First-principles data

Calculations on the (100) surface of LaIr2GaSi [P4/nmm] (ending in LaIr2GaSi over LaIr2GaSi) with r2SCAN meta-GGA yield an isotropic part of the surface stress tensor (positive for tension) of 2.3 N/m. With r2SCAN with HSE06 band edges, we obtain for an indium monovacancy in Cu2InBSe4 [I-4, No. 82] an unpaired-spin count for q = -2 of 1 and an unpaired-spin count for q = -3 of 0.00. With r2SCAN meta-GGA, we obtain for a (010) slab of Ca4Ni3C5 [C2/m, No. 12] (Ca4Ni3C5 termination above Ca4Ni3C5) a displacement of surface nickel atoms away from the middle of the slab of -0.08 Å. With DD-RSH-CAM, we obtain for a native zinc interstitial in wurtzite zinc sulfide [P63mc, No. 186] (remark: further charges may be stable) an E_ZPL (hole capture, initial charge +1) of 2.54 eV, a Franck–Condon shift for hole capture at charge +1 of 0.74 eV, a mean phonon energy ħω for hole capture at q = +1 of 31 meV, a HR factor S, lower limit (h⁺ capture, charge state +1) of 23.6, a classical barrier ΔEb for non-radiative hole capture in the +1 charge state of 1.09 eV and a peak photon energy emitted if hole capture by the +1 charge state is radiative of 1.80 eV. With HSE06 hybrid DFT, we obtain for the hydrogen-nitrogen pair (H(i)–N(O)) in quartz (silica) [P3221, No. 154] a binding energy of the complex for Fermi energy at the valence band edge (> 0 is attractive) of -0.16 eV, a binding energy of the complex for Fermi energy at mid-gap (> 0 is attractive) of 3.70 eV and a binding energy of the complex for neutral pair from neutral constituents (> 0 is attractive) of 5.53 eV. Calculations on a (100) slab of KInTe2 [I4/mcm, No. 140] (Te termination above KIn, from the bulk band edges) with r2SCAN+rVV10 yield an E_vac − E_CBM of 4.28 eV. Calculations on Ba4In2Te2S5 [P4/mbm, No. 127] with r2SCAN+rVV10 yield a dNN(In–S) of 2.45 Å, a dNN(In–Te) of 2.82 Å and a dNN(Ba–S) of 3.08 Å. With r2SCAN meta-GGA, we obtain for a (001) slab of GdNiGe3 [Cmmm, No. 65] (NiGe2 termination above GdGe) an E_vac − EF of 5.05 eV. With DD-RSH-CAM, we obtain for Br on Se's site in In2TeSe4 [I4/m] a (+/-) level relative to the valence band maximum of 1.53 eV and a (+/-) level's depth below the conduction band minimum of 0.66 eV. Calculations on a (111) slab of antiperovskite La3InN (La3In termination above N) with r2SCAN+rVV10 yield an E_vac − EF of 3.11 eV. With r2SCAN+rVV10, we obtain for a (001) slab of antimony trisulfide [P-1, No. 2] (S termination above S and Sb) a displacement of surface sulfur atoms away from the middle of the slab of -0.05 Å. With DD-RSH-CAM, we obtain for platinum at an interstitial site in ZB indium phosphide (remark: further charges may be stable) a FWHM at 300 K of the luminescence from electron capture by a centre of charge +1 of 0.25 eV. With r2SCAN meta-GGA, we obtain for a (10-10) slab of ZnWN2 [P63mc, No. 186] (ZnWN2 termination above ZnWN2) a displacement of surface zinc atoms away from the middle of the slab of 0.70 Å and a displacement of surface tungsten atoms away from the middle of the slab of -0.13 Å. With r2SCAN meta-GGA, we obtain for Mg on Hf's site next to Sc on Hf's site in monoclinic HfO2 [P21/c] a metastable (-/2-) level relative to the valence band maximum of 0.85 eV and a metastable (2-/3-) level relative to the valence band maximum of 0.73 eV. With r2SCAN meta-GGA, we obtain for a neutral aluminum monovacancy in RuAl6 [Cmcm, No. 63] (at (0, 0.36, 0.1), Wyckoff 8f, μ_Al at the Al-rich limit) an E_form of 0.39 eV. Calculations on oxygen vacancy hopping in ordered In1.5Ga0.5O3 [R-3, No. 148] (ion charge: -2, path: the easiest) with r2SCAN on a learned potential's paths (remark: The barrier in all three directions came out 0.08 eV below that of the easiest path, which can't be so. The two calculations differ in their size corrections or in the hops that they took to DFT, and both are that unsure) yield an activation energy for migration of 0.89 eV.